We ran SevenNet-l3i5 (machine-learned potential) on BaSrAgAuO4 (space group P-1) and found that its volume per atom is 17.6 Å³ per atom.
We ran PBEsol on Y4Se3O4 (space group Amm2) and found that its electron effective mass m* is 0.13 m_0.
We ran PBEsol on rubidium hexachloroplumbate (space group Fm-3m) (remark: doubtful) and found that its low-frequency dielectric constant is 9.0.
We ran HSE06 on Sr2HgGe (space group I4/mmm) and found that its calculated E_gap is 0.25 eV.
When Cu2MnZrS4 (space group Fmm2) is calculated with PBEsol, the lattice parameter a is 7.630 Å, the lattice constant b is 7.644 Å, the c lattice constant is 10.65 Å, the mass per unit volume is 4.295 g/cc and the mean NN distance is 2.303 Å.
When PtAu3 (space group P4/mmm) (lattice fixed to that of NiAu3) is calculated with SCAN+rVV10, the average DOS within approximately ±0.2 eV of the Fermi level is 0.325 states/eV per atom and the average vF is 9.594 10⁵ m/s.
When ordered Sn0.25Si0.75 (space group Pmmn) is calculated with PBEsol, the formation energy from the elements is 0.09 eV/atom.
We ran r2SCAN on NiSiP2 (space group P-4m2) and found that its formation energy from the elements is -0.32 eV/atom.
When RbLuIn2I6 (space group R3) is calculated with r2SCAN, the directionally averaged hole effective mass (harmonic mean) is 0.847 m_0, the GH is 1.78 GPa, the E_VRH is 5.06 GPa, the elastic modulus C11 is 14.94 GPa and the elastic modulus C12 is 13.03 GPa.
When GaAlO3 (space group R3c) is calculated with LDA, the volume per atom is 8.8 Å³ per atom.
When Sc4Se3SCl4 (space group Fmm2) is calculated with r2SCAN+D3(BJ), the min. optical phonon freq. at Γ (imag. as negative) is 84.30 cm-1.
In experiments on GaP (F-43m), the band gap is 2.24 eV (sphalerite, 298 K). We ran DSH on zinc-blende GaP (space group F-43m) and found that its calculated E_gap is 2.36 eV.